First-principles data

| Crystal | Space group | Case | Functional | Remark | ¹⁷O quadrupole coupling constant [MHz] |
|---|---|---|---|---|---|
| monoclinic HfO2 | P21/c | Lu on Hf's site, charge +1, spin 1, about C1 symmetry, nucleus: O with 3 Hf at 2.05 to 2.15 Å, 2.66 Å from the atom with the most spin | PBEsol on HSE06 geometries | a lower, rearranged state exists; the sign means little, as η is near 1 | -0.64 |